Simulation summary

WC run on MoSeTe, two-dimensional crystal (remark: doubtful) finished: conduction band minimum below the vacuum level = 3.86 eV
r²SCAN run on tetragonal Li3Cl2I (space group I4/mmm, No. 139), (110) facet, thickness t = 13.7 Å finished: surface formation energy = 0.03 J m⁻²
GGA-PBE run on NaCl-type cesium iodide, Se dopant on an I site (Se_I), 1-in-16 replacement finished: net spin magnetic moment per cell = 1 μ_B, largest local spin magnetic moment μ_spin = 0.902 μ_B
revPBE+D3(BJ) run on mercuric sulfate, Au dopant on a Hg site (Au_Hg) in a sheet, 1-in-4 replacement finished: net spin magnetic moment per cell = 1 μ_B, largest local spin magnetic moment μ_spin = 0.451 μ_B
GGA-PBEsol run on ZnS (space group Cm), neutral Zn vacancy (site 6 of 7), 42-atom cell (remark: doubtful: the moment doesn't fit the electron count, so bands are partly filled on this k-mesh) finished: net spin magnetic moment per cell = 0.525 μ_B, largest local spin magnetic moment μ_spin = 0.056 μ_B
SevenNet-0+D3(BJ) (machine-learned potential) run on trigonal ordered In0.5Ga0.5Se0.5Te0.5 (space group P3m1, No. 156), two-dimensional crystal, 2 ML finished: cleavage energy = 0.36 J m⁻²
CHGNet 0.3.0 (machine-learned potential) run on orthorhombic TaPt3 (space group Pmmn, No. 59), (100) facet, thickness t = 9.1 Å finished: surface formation energy = 0.81 J m⁻²
MACE-MPA-0 (machine-learned potential) run on MgCdSnGeO6 (space group R3) finished: C44 = 79.10 GPa, maximum zone-centre phonon frequency ω_max of the modelled cell = 674.8 cm⁻¹, energy relative to the composition-weighted average of Cd2SnGeO6 and Mg2SnGeO6 in their R3 forms = 11.11 meV per atom, VRH Poisson's ratio = 0.289, polycrystalline longitudinal sound velocity = 6.702 km/s, polycrystalline shear wave velocity = 3.653 km/s
r²SCAN run on tetragonal SiGe2N4 (space group I-42d, No. 122) finished: mean atomic volume = 10.7 Å^3/atom
MACE-MPA-0 (machine-learned potential) run on orthorhombic tridymite (silicon dioxide) (space group C2221, No. 20), (110) facet, thickness t = 13.1 Å finished: surface formation energy = 1.70 J m⁻²; vs experiment: SiO2 (amorphous, fused silica): mean surface energy 0.3 J/m² (approximate, solid-vapour)
r²SCAN run on Al4AsSb3 (space group I-42m) finished: unit-cell parameter a = 6.057 angstrom, unit-cell parameter c = 12.10 angstrom
HSE run on rhombohedral BiSbSeTe2 (space group R3m, No. 160), two-dimensional crystal, 2 ML (remark: doubtful) finished: conduction band minimum below the vacuum level = 4.60 eV
r²SCAN run on beta-Ge3N4 (space group P63/m), neutral N vacancy (site 1 of 2), 42-atom cell finished: net spin magnetic moment per cell = 1 μ_B, largest local spin magnetic moment μ_spin = 0.053 μ_B
GGA-PBEsol run on trigonal Al5GaAs6 (space group P31m, No. 157), (10-10) facet, thickness t = 12.1 Å finished: conduction band minimum below the vacuum level = 4.07 eV
GGA-PBE run on orthorhombic Mg2CdO3 (space group Immm, No. 71) finished: unit-cell parameter a = 3.118 angstrom, lattice parameter b = 4.502 angstrom, unit-cell parameter c = 9.484 angstrom
GGA-PBE run on tetragonal TiZnGa2 (space group P4/mmm, No. 123), neutral Zn-on-Ti antisite (Zn_Ti), 32-atom host supercell finished: DOS within ~0.4 eV of E_F = 0.400 states/eV per atom
PBE+D3(BJ) run on β-silicon nitride, (0001) facet, thickness t = 4.4 Å finished: VBM depth below vacuum = 5.66 eV
r²SCAN run on tetragonal YBiO4 (space group I41/amd, No. 141), Pb dopant on an Y site (Pb_Y), 1-in-4 replacement finished: computed highest occupied to lowest unoccupied eigenvalue gap = 0.000 eV
LDA run on rhombohedral SnSb2S2Te2 (space group R3m, No. 160), two-dimensional crystal, 1 monolayer finished: computed E_gap = 0.42 eV
r²SCAN run on tetragonal LSAO (space group I4mm, No. 107) finished: unit-cell parameter a = 3.766 angstrom, unit-cell parameter c = 12.51 angstrom
GGA-PBEsol run on rhombohedral magnesium gallate (space group R3m, No. 160), neutral Li interstitial (Li_i), 28-atom host supercell finished: computed largest E_g near the Fermi energy = 2.494 eV, computed highest occupied to lowest unoccupied eigenvalue gap = 0.000 eV
PBE+D3(BJ) run on WMo2S3Se3 (space group Cm) finished: formation enthalpy = -0.83 eV/atom
GGA-PBE run on CoPtAl2 (space group P4/mmm), Pd substituting for Pt, 12.5% Pd finished: DOS within ~0.4 eV of E_F = 0.392 states/eV per atom, spin polarization near the Fermi level = 6.26 %, net spin magnetic moment per cell = 6.14 μ_B, largest local spin magnetic moment μ_spin = 0.796 μ_B
PET-MAD-S 1.6 (machine-learned potential) run on hexagonal WAl5 (space group P6322, No. 182) finished: mean atomic volume = 15.1 Å^3/atom
r²SCAN run on In2GaAl3N6 (space group P3m1), P substituting for N (site 4 of 6), 1 in 18 finished: unit-cell parameter a = 3.295 angstrom, unit-cell parameter c = 16.20 angstrom, average distance from the impurity site to the 4 nearest atoms = 2.272 angstrom, volume change per atom = 3.824 %
PBE+D3(BJ) run on trigonal MgZn5O6 (space group P31m, No. 157), Cl dopant on an O site (Cl_O) (site 2 of 3), 1-in-18 replacement finished: ΔE_sub = 2.29 eV
HSE06@PBE run on In2Al2BAs5 (space group Cm), (010) surface, 6.0 Å film finished: conduction band minimum below the vacuum level = 4.61 eV
GGA-PBEsol run on half-Heusler zirconium nickel tin, (110) facet, thickness t = 4.3 Å finished: avg. NN distance r_NN = 2.462 angstrom, distance between the top and bottom atomic planes of the slab = 2.471 angstrom, minimum atomic pair distance r_min = 2.364 angstrom
PBE+D3(BJ) run on trigonal ordered In0.75Ga0.25Se0.75S0.25 (space group P3m1, No. 156), neutral Ga-on-S antisite (Ga_S), relative to the pure elements, supercell of 32 atoms (remark: doubtful) finished: formation enthalpy = 3.03 eV
GGA-PBEsol run on hexagonal HfMoN2 (space group P-6m2, No. 187), neutral Hf vacancy (V_Hf), 32-atom host supercell finished: DOS within ~0.4 eV of E_F = 0.489 states/eV per atom
optB86b-vdW run on lead sulphide, (001)-oriented film, about 12 Å thick, with cadmium in place of the outermost lead finished: computed lowest direct band-gap energy E_dir = 1.268 eV
vdW-DF2 run on monoclinic TiGeSi (space group C2/c, No. 15), (001) facet, thickness t = 6.5 Å finished: electron work function = 3.88 eV